{"compound": "AlRuSc", "space_group": "I4mm", "method": "derived from r2SCAN, and from the RPA on the lowest face (on RPBE's orbitals, with r2SCAN's relaxation)", "shear modulus times atomic spacing, normalized by the random-phase approximation (RPA) surface energy": 12.7}